| crystal | space group | system | theory | remark | result | observed |
|---|---|---|---|---|---|---|
| argutite (germania) | - | (110) face, 6.3-Å-thick slab | PBE | - | calculated E_g 1.75 eV | bulk GeO2 (rutile, P42/mnm): band gap = 4.6 eV |
| Ga2NAs | #156 | germanium incorporated on the arsenic sublattice (Ge_As) (site 1 of 4), x_Ge = 25% | PBE | - | a-axis lattice constant 3.597 Å; c 24.56 Å; average distance from the dopant site to its 4 nearest neighbors 2.453 Å; ΔV_atom/V_atom -0.881 % | - |
| Ba2BiSb2 | #12 | neutral barium vacancy (V_Ba), simulation box of 25 atoms | PBEsol | - | average nearest-neighbor outward relaxation at the defect site 0.005 Å; largest atomic shift in the host crystal 0.116 Å | - |
| ordered Hg0.4Zn0.6Se0.2Te0.8 | #44 | - | LDA | - | wavenumber of the lowest-lying optical phonon at the Brillouin zone centre (negative if imaginary) 14.59 cm^-1 | - |
| MoRu2Al | #225 | (110) face, 8.6-Å-thick slab | PET-OMat-S (machine-learned potential) | - | surface formation energy 2.16 J/m² | - |
| rocksalt hafnium carbide | #225 | neutral hydrogen interstitial (H_i), simulation box of 32 atoms | PBE | - | largest atomic shift in the host crystal 0.084 Å | - |
| ordered Ga0.5Al0.5N | #160 | carbon incorporated on the nitrogen sublattice (C_N) (next to 1 Al and 3 Ga), 1 out of 14 | PBEsol | doubtful: it includes the strain energy of another functional's geometry | substitution energy E_sub 4.18 eV | - |
| ZrTi2N3 | #71 | (010) face, 8.8-Å-thick slab | PBEsol | - | work function Φ 2.52 eV | - |